formula	symmetry	case	functional	DFT-RPBE adsorption energy E$_{ads}$ of O [eV]
Na2Co12P7	P-6	(12-31) surface	RPBE	-0.508